Computed values

compound  system  functional  remark  ground-state partial charge on Al from Bader analysis [e]  q_Bader(Al) with the core hole (hole charge included) [e]
pristine α-Al2O3(0001)  surface Al atom (bonded to 5 O; 1.2 Å below the adsorbate-free surface's top heavy atom) beside reacted SiI4 (split into I3Si (on Al and O) and I (on Al)), coverage 0.73 × 10¹⁴ cm⁻²  r2SCAN on r2SCAN+rVV10 geometries  other products may be lower  2.48  2.92